DFT results

- Ta2VC2 (space group R-3m): DFT (PBEsol) calculated band gap Eg 0.0 eV
- CaNSb (space group P21/m, #11): r2SCAN meta-GGA E_f -0.7 eV per atom
- Rb4Na2PAs (space group P-6m2): r2SCAN meta-GGA harmonic average of the effective mass of holes over crystal directions 1.011 mₑ
- BrClH2K4O2 (space group Pm, #6): DFT (PBEsol) (remark: doubtful) harmonic average of the effective mass of holes over crystal directions 2.850 mₑ
- YTiB4 (space group Pmmm), 1 + 1 superlattice: HSE06 hybrid DFT calculated band gap Eg 0.0 eV
- CaGe2MnNi (space group I-4m2, #119): r2SCAN meta-GGA mean density of states in a window of roughly ±0.2 eV centred on EF 0.448 states/eV per atom, spin polarization around the Fermi energy 26.14 %, largest local spin magnetic moment μ_spin 3.565 Bohr magnetons
- Al3Ga2InP6 (space group P-4m2, #115): PET-OMAD-S (machine-learned potential) (remark: without LO-TO splitting) top zone-centre optical mode 453 cm^-1
- MgSe (space group R3m, #160), +1.6% [1-100] uniaxial strain, lateral dimensions fixed: HSE12 calculated band gap Eg 3.9 eV [observed: unstrained MgSe (zinc blende, F-43m): band gap = 4.05 eV (300 K)]
- MnCoAl (space group P4/nmm): r2SCAN meta-GGA E_f -0.1 eV per atom
- AsCdLi (space group P63mc, #186): PET-OMAD-S (machine-learned potential) (remark: without LO-TO splitting) top zone-centre optical mode 270 cm^-1
- C2Si2Ta3V (space group Pm, #6): HSEsol+SOC volume 13 Å³ per atom
- CsK2Sb (space group Fm-3m), -1% biaxial strain in the (001) plane: AM05 calculated band gap Eg 1.0 eV [observed: CsK2Sb (cubic, Fm-3m): band gap = 1.0 eV (p-type photocathode)]